Task: estimate the DFT (PBEsol) result for a (101)-oriented film of Fe$_{3}$Pt$_{2}$Pd (about 10 Å thick ({301} on the underlying tetragonal axes)).
Answer: total magnetic moment per atom 1.67 μB/atom

Task: estimate the vdW-DF-cx result for rhombohedral chromium(III) chloride (remark: doubtful).
Answer: electron effective mass 2.59 m₀

Q: What does SevenNet-0 (machine-learned potential) give for Pd$_{2}$Cu$_{2}$InSn (space group I4mm, #107)?
A: The elastic modulus C$_{44}$ is 16.47 GPa, the Poisson's ratio (Voigt–Reuss–Hill average) is 0.416, the speed of sound (longitudinal, polycrystalline) is 3.707 km s⁻¹, the polycrystalline transverse sound velocity is 1.403 km s⁻¹ and the θ$_{D}$^el is 184.0 K.

Task: estimate the HSE06 hybrid DFT result for Cd$_\text{Al}$ in ScInAl$_{2}$N$_{4}$ (space group C2/m, #12) (1 in 8).
Answer: theoretical largest eigenvalue gap in the neighborhood of the Fermi level 2.869 eV and theoretical E$_{gap}$ (HOMO-LUMO) 0.000 eV